Task: estimate the MACE-MPA-0 (machine-learned potential) result for the (001) surface of Mg8Ga (I4/mmm) (8.8 Å film).
Answer: surface energy 0.67 J m⁻²

Q: What does r2SCAN give for the (110) surface of SnGe3 (Pmm2) (7.1 Å film, hydrogen-capped)?
A: The IP is 5.12 eV.